According to r²SCAN, an O atom (bonded to 2 In, 1 Ga and 1 Zn; 3.49 Å from the defect) at interstitial H (charge +1; as a hydroxyl; nearest metals Ga at 2.5 Å, In at 2.7 Å, In at 2.7 Å, In at 2.8 Å and Zn at 3.1 Å) in low-density a-InGaZnO₄ model with ρ = 5.53 g·cm⁻³ (remark: such values missed their lab check; a learned potential made the glass) has a ¹⁷O quadrupole coupling C_Q (eQV_zz/h) of 2.85 MHz and an electric field gradient asymmetry parameter of 0.55.